Simulation summary

| compound | symmetry | system | method | shortest P–Te bond length, q = 0 [angstrom] | P off-site displacement, q = 0 [angstrom] |
|---|---|---|---|---|---|
| BiSbTe3 | P2/m | phosphorus substituting for bismuth, an ordered alloy | DD-RSH-CAM | 2.58 | 0.15 |